Computed values

LAK on r²SCAN geometries predicts that an O atom (bonded to 1 In and 2 Ga at 1.82 to 2.10 Å) in amorphous indium gallium oxide with an atomic In:Ga ratio of 1:1 (quenched structure 4, no defects) (remark: such values missed their lab check; a learned potential made the glass) has a ¹⁷O NMR quadrupolar coupling parameter C_Q of 5.30 MHz.

r²SCAN with semicore states predicts that an O atom (bonded to 1 In, 1 Ga and 1 Zn at 1.86 to 2.08 Å) in a-InGaZnO$_4$ cooled at a rate of 270 × 10¹² K/s (quenched structure 5, no defects) (remark: such values missed their lab check; a learned potential made the glass) has a ¹⁷O NMR quadrupolar coupling parameter C_Q of 2.92 MHz.

r2SCAN gives an O atom (bonded to 2 In, 1 Ga and 1 Zn; 3.94 Å from the defect) at an O vacancy (charge 0; the missing O was bonded to 4 In; nearest metals In at 1.7 Å, In at 2.1 Å, In at 2.2 Å, In at 2.4 Å and Ga at 3.4 Å) in amorphous In-Ga-Zn-O (In:Ga:Zn = 3:1:2) (remark: such values missed their lab check; a learned potential made the glass; includes a lasting rearrangement of the glass; the sign means little, as η is near 1) a ¹⁷O NMR quadrupolar coupling parameter C_Q of -3.17 MHz and an EFG asymmetry parameter η of 0.99.

LAK on r²SCAN geometries predicts that an O atom (bonded to 2 In and 1 Ga; 3.18 Å from the defect) at interstitial H (charge -1; as H on metal; nearest metals Ga at 1.6 Å, Ga at 2.9 Å, Ga at 3.1 Å, In at 3.2 Å and In at 3.2 Å) in amorphous In-Ga-Zn-O (In:Ga:Zn = 1:4:1) (remark: such values missed their lab check; a learned potential made the glass; usually not the lowest form at this charge; includes a lasting rearrangement of the glass) has a ¹⁷O NMR quadrupolar coupling parameter C_Q of 4.03 MHz.

r2SCAN gives an O atom (bonded to 2 In, 1 Ga and 1 Zn at 1.95 to 2.28 Å) in amorphous In-Ga-Zn oxide (In:Ga:Zn = 1:2:1) (defect-free, quenched sample 4) (remark: such values missed their lab check; a learned potential made the glass) a ¹⁷O NMR quadrupolar coupling parameter C_Q of 2.47 MHz and an EFG asymmetry parameter η of 0.49.

HSE06 on r²SCAN geometries predicts that an O atom (bonded to 2 Ga and 1 Zn; 3.98 Å from the defect) at interstitial H (charge -1; as H on metal; nearest metals Zn at 1.7 Å, Zn at 1.7 Å, Ga at 2.5 Å, Zn at 3.0 Å and Ga at 3.2 Å) in amorphous In-Ga-Zn-O (In:Ga:Zn = 1:1:2) (remark: such values missed their lab check; a learned potential made the glass; usually not the lowest form at this charge) has a ¹⁷O NMR quadrupolar coupling parameter C_Q of 4.26 MHz.

HSE06 on r²SCAN geometries gives an O atom (of a hydroxyl; neighbours In at 2.10 Å (which has 5 O), Zn at 2.17 Å (5 O), In at 2.41 Å (4 O); H at 0.979 Å; 0.98 Å from the defect) at interstitial H (charge -1; as a hydroxyl; nearest metals Zn at 2.3 Å, In at 2.5 Å, Ga at 2.6 Å, In at 2.8 Å and In at 3.4 Å) in amorphous In-Ga-Zn-O (In:Ga:Zn = 3:2:1) (remark: such values missed their lab check; a learned potential made the glass; it may ionize in a larger cell; metals trap two of the electrons, and in HSE06 such forms are almost never as stable as charge +1) a ¹⁷O NMR quadrupolar coupling parameter C_Q of -5.14 MHz and an EFG asymmetry parameter η of 0.50.

LAK on r²SCAN geometries predicts that an O atom (bonded to 4 Ga; 3.22 Å from the defect) at interstitial H (charge -1; as a hydroxyl; nearest metals Ga at 2.6 Å, Ga at 2.6 Å, Ga at 2.8 Å, Ga at 2.9 Å and Ga at 3.1 Å) in Ga$_2$O$_3$ (amorphous) (remark: such values missed their lab check; a learned potential made the glass; metals trap two of the electrons, and in HSE06 such forms are almost never as stable as charge +1; includes a lasting rearrangement of the glass) has a ¹⁷O NMR quadrupolar coupling parameter C_Q of -3.45 MHz.

r2SCAN predicts that an O atom (bonded to 4 In; 2.39 Å from the defect) at an O vacancy holding one H (charge +1; as H on metal; the missing O was bonded to 4 In; nearest metals In at 2.2 Å, In at 2.3 Å, In at 2.5 Å, In at 2.7 Å and Zn at 2.9 Å) in amorphous indium zinc oxide with an atomic In:Zn ratio of 5:1 (remark: such values missed their lab check; a learned potential made the glass) has a ¹⁷O NMR quadrupolar coupling parameter C_Q of 2.43 MHz and an EFG asymmetry parameter η of 0.41.

r2SCAN predicts that an O atom (bonded to 2 In and 2 Zn at 1.98 to 2.29 Å) in amorphous In-Zn oxide (In:Zn = 1:3) (defect-free, quenched sample 4) (remark: such values missed their lab check; a learned potential made the glass) has a ¹⁷O NMR quadrupolar coupling parameter C_Q of 3.01 MHz and an EFG asymmetry parameter η of 0.39.

LAK on r²SCAN geometries predicts that an O atom (bonded to 2 In and 1 Ga; 2.85 Å from the defect) at interstitial H (charge +1; as a hydroxyl; nearest metals In at 2.8 Å, Ga at 2.9 Å, In at 2.9 Å, In at 3.1 Å and In at 3.1 Å) in amorphous In-Ga oxide (In:Ga = 3:1) (remark: such values missed their lab check; a learned potential made the glass; includes a lasting rearrangement of the glass) has a ¹⁷O NMR quadrupolar coupling parameter C_Q of 4.90 MHz.

HSE06 on r²SCAN geometries predicts that an O atom (bonded to 3 In; 3.58 Å from the defect) at an O vacancy holding one H (charge +1; as H on metal; the missing O was bonded to 3 In and 1 Zn; nearest metals In at 1.9 Å, In at 2.2 Å, In at 2.3 Å, Ga at 3.5 Å and Zn at 3.5 Å) in amorphous In-Ga-Zn-O (In:Ga:Zn = 2:1:1) (remark: such values missed their lab check; a learned potential made the glass; includes a lasting rearrangement of the glass) has a ¹⁷O NMR quadrupolar coupling parameter C_Q of 3.72 MHz.

r²SCAN with semicore states gives an O atom (bonded to 2 Ga and 1 Zn at 1.81 to 2.04 Å) in amorphous In-Ga-Zn-O (In:Ga:Zn = 1:3:2) (quenched structure 5, no defects) (remark: such values missed their lab check; a learned potential made the glass) a ¹⁷O NMR quadrupolar coupling parameter C_Q of -4.89 MHz.

HSE06 on r²SCAN geometries predicts that an O atom (bonded to 3 In and 1 Zn at 2.08 to 2.35 Å) in amorphous In-Ga-Zn-O (In:Ga:Zn = 5:1:6) (quenched structure 1, no defects) (remark: such values missed their lab check; a learned potential made the glass) has a ¹⁷O NMR quadrupolar coupling parameter C_Q of 3.70 MHz.

HSE06 on r²SCAN geometries predicts that an O atom (bonded to 1 Ga and 3 Zn at 1.83 to 2.12 Å) in amorphous In-Ga-Zn-O (In:Ga:Zn = 1:1:4) (quenched structure 2, no defects) (remark: such values missed their lab check; a learned potential made the glass) has a ¹⁷O NMR quadrupolar coupling parameter C_Q of -3.29 MHz.

r²SCAN with semicore states predicts that an O atom (bonded to 3 Ga at 1.89 to 1.92 Å) in amorphous In-Ga-Zn-O (In:Ga:Zn = 2:3:1) (quenched structure 1, no defects) (remark: such values missed their lab check; a learned potential made the glass) has a ¹⁷O NMR quadrupolar coupling parameter C_Q of 5.89 MHz.